DFT results

When CuSn2 (Fm-3m) is calculated with LDA (remark: doubtful: it includes the strain energy of another functional's geometry), the E_form is 0.01 eV per atom.

We ran PBEsol+SOC on a (100) slab of Co3Si (Pmmn) (4.0 Å thick film) and found that its net spin moment is 1.03 μ_B/atom.

We ran vdW-DF3-opt2 on the point defect Ga_{Y}^0 in Y2Ga3Al3 (Pmmm) (simulation box of 32 atoms) and found that its DOS near EF (about ±0.4 eV) is 0.398 states/eV per atom.

We ran r2SCAN+rVV10 on a (001) slab of Pb2O3 (P2_1/c) (10.8 Å thick film) and found that its calculated direct gap Eg,dir is 1.429 eV.

We ran r2SCAN on the point defect V_{Mg}^0 in MgB2C2 (Pnnm) (simulation box of 60 atoms) and found that its mean outward relaxation of the nearest neighbours around the defect is 0.031 Å and its displacement d_max of the most displaced host atom is 0.243 Å.

When AgPdAu2Sn16 (P2) is calculated with r2SCAN, the atomic volume is 25.3 Å³/atom.

We ran r2SCAN on NiAg2Cu2Al5 (Cm) and found that its E_form is -0.20 eV per atom.

We ran SevenNet-l3i5 (machine-learned potential) on LiAlS2 (R3m) and found that its K0 is 60 GPa.

When Cd4ZnHgS4Se2 (Cm) is calculated with MACE-MPA-0 (machine-learned potential), the K0 is 48 GPa.

We ran r2SCAN on Y2ZrP3 (I4/mmm) and found that its E_form is -1.74 eV per atom.

When HfZr2TiN4 (P3m1) is calculated with PBEsol, the DOS near EF (about ±0.2 eV) is 0.281 states/eV per atom, the modulus of rigidity (Hill average) is 155.3 GPa, the polycrystalline Young's modulus (Hill) is 391.0 GPa, the C11 is 515.0 GPa, the C12 is 147.8 GPa and the C13 is 134.9 GPa.

We ran PBEsol on a (010) slab of PuNiC2 (Amm2) (9.0 Å thick film) and found that its net spin moment is 1.36 μ_B/atom.